With MACE-MPA-0 (machine-learned potential), we obtain for tetragonal RbTl2NbSe4 [I-42m, tetragonal] (at 3 GPa) (remark: without LO-TO splitting) a highest zone-center phonon frequency of 298 cm-1.
Calculations on cubic Hf2PdAu [Fm-3m, cubic] with HSE12s yield a lowest optical phonon at the zone centre (negative if imaginary) of -34.97 cm⁻¹.
With DFT-HSE06, we obtain for tetragonal Pd2InHf [P4/mmm, tetragonal] (on the lattice of Pd2InAl) a calculated band gap of 0.00 eV. When unstrained Pd2InHf (Heusler, Fm-3m) is measured, the band gap is 0 eV (a metal, no gap).
Calculations on Ir2Ga3 [P-3m1] with vdW-DF-C09 yield a volume of 16.0 Å³/atom.
Calculations on rhombohedral ordered K0.2Na0.8F [R-3m, rhombohedral] with DFT (LDA) yield a hole mass (harmonic mean over directions) of 2.674 m_e.
With DFT-PBEsol, we obtain for cubic Sr8RuIr3 [Pm-3m, cubic] (+2% uniaxial strain along [111], other dimensions held) an energy relative to the unstrained cell of 1.801 meV/atom and a uniaxial stress, positive in tension of 0.947 GPa.
Calculations on tetragonal Rb2PoCl6 [I4/m, tetragonal] with DFT-PBEsol (remark: without LO-TO splitting) yield a highest zone-center phonon frequency of 281 cm-1.
Calculations on hexagonal NbCuZn [P-6m2, hexagonal] with DFT-PBEsol yield a bulk modulus of 162 GPa.
Calculations on tetragonal ordered BeSe0.25Te0.75 [P-4m2, tetragonal] (at 6 GPa) with DFT-PBEsol yield a volume of 19.2 Å³/atom.
Calculations on trigonal Ga2AlBAs4 [P3m1, trigonal] with DFT (LDA) yield a volume of 20.0 Å³/atom.
Calculations on rhombohedral As3Se2 [R-3m, rhombohedral] with DFT-PBEsol yield a density of 5.946 g/cm³, a mean distance to the nearest neighbour of 2.600 Å, a lattice constant a of 3.680 Å, a lattice constant c of 27.35 Å and a mean distance from the As site to its 6 nearest neighbours of 2.765 Å.
Calculations on hexagonal SrPt3Ga2 [P6/mmm, hexagonal] with DFT-PBEsol yield a volume of 18.1 Å³/atom.
With DFT-r2SCAN, we obtain for tetragonal InP2O4Br [P4/mmm, tetragonal] a density of states within about 0.2 eV of the Fermi level of 0.086 states/eV per atom.
With DFT-HSE06, we obtain for fct FePt (remark: without LO-TO splitting) a highest zone-center phonon frequency of 239 cm-1.
Calculations on trigonal Bi2STeCl2 [P3m1, trigonal] with PET-MAD-S 1.6+D3(BJ) (machine-learned potential) yield a formation energy of -0.77 eV/atom.
Calculations on hexagonal Co3N [P-6m2, hexagonal] with WC yield a calculated band gap of 0.00 eV.
Calculations on MnFe2Pt [R-3m] with BEEF-vdW (remark: not the ground state) yield a formation energy of 0.07 eV/atom.
With DFT-HSE06, we obtain for rhombohedral BaSbO3 [R-3, rhombohedral] (-0.75% biaxial strain in the (11-20) plane) a volume of 15.0 Å³/atom.
Calculations on tetragonal BaPt2As [I-42d, tetragonal] (-3% uniaxial strain along [110], other dimensions held) with DFT-r2SCAN yield a density of states within about 0.2 eV of the Fermi level of 0.261 states/eV per atom and a uniaxial stress, positive in tension of -2.772 GPa.
With DFT (LDA), we obtain for tetragonal Ba2SrSnO [P4/mmm, tetragonal] a shear modulus (Hill average) of 31.18 GPa, a Young's modulus (Hill average) of 76.87 GPa, a highest zone-centre vibration of the computed cell of 215.8 cm⁻¹, a Poisson's ratio (Hill average) of 0.233, a longitudinal speed of sound in a polycrystal of 3.945 km/s and a transverse speed of sound in a polycrystal of 2.328 km/s.
With MACE-MPA-0 (machine-learned potential), we obtain for monoclinic RbAuSeO2 [C2/c, monoclinic] (remark: doubtful: it relaxed to a cell whose proportions differ from the given one's by over 8%) a volume of 26.3 Å³/atom.
Calculations on orthorhombic Y4AsBiSb2 [Cmmm, orthorhombic] (-1.2% biaxial strain in the (001) plane) with DFT-PBEsol (remark: without LO-TO splitting) yield a highest zone-center phonon frequency of 197 cm-1.
With TASK, we obtain for monoclinic SrSnS2 [Cm, monoclinic] a hole mass (harmonic mean over directions) of 0.194 m_e.
With DFT (LDA), we obtain for Nb2Ga [P-62m] a density of states within about 0.2 eV of the Fermi level of 0.676 states/eV per atom.
With r2SCAN+D3(BJ)-ATM, we obtain for orthorhombic BeZnSe2 [Pmn21, orthorhombic] a formation energy of -0.87 eV/atom.
With evGW0@r2SCAN, we obtain for tetragonal ReAlGe [P4/nmm, tetragonal] a calculated band gap of 0.34 eV.
With DFT-r2SCAN, we obtain for rhombohedral Sc2S3 [R-3, rhombohedral] (at 1 GPa) a calculated band gap of 1.76 eV. When Sc2S3 (Fddd) at ambient pressure is measured, the band gap is 2.8 eV.
With DFT-PBEsol, we obtain for hexagonal ScAl2 [P6/mmm, hexagonal] a phonon-limited resistivity at 300 K of 12.9 μΩ cm.
With DFT-r2SCAN, we obtain for orthorhombic ordered Mg0.5Hg0.5S [Pmn21, orthorhombic] a hole mass (harmonic mean over directions) of 0.944 m_e.
With DFT-r2SCAN, we obtain for monoclinic La6SbPSe4 [C2/m, monoclinic] a lowest optical phonon at the zone centre (negative if imaginary) of 75.73 cm⁻¹.
With M06-SX, we obtain for tetragonal Cu2MnSiSe4 [I-42m, tetragonal] (+1.6% biaxial strain in the (001) plane, other dimensions held) a largest spin moment on one atom of 4.569 μB.
Calculations on Sn2Bi2Te5 [Cm] with AM05 yield a volume of 34.1 Å³/atom.